DFT results

HSE06 with spin–orbit coupling run on orthorhombic La2Ti2O7 in Cmc21, electrons in the conduction band finished: Seebeck coefficient α for a doping density of 1e+18/cm³ at 600 K = -667 μV/K, Seebeck coefficient α for a doping density of 1e+19/cm³ at 600 K = -469 μV/K, Seebeck coefficient α for a doping density of 1e+20/cm³ at 600 K = -275 μV/K, Seebeck coefficient α for a doping density of 1e+21/cm³ at 600 K = -118 μV/K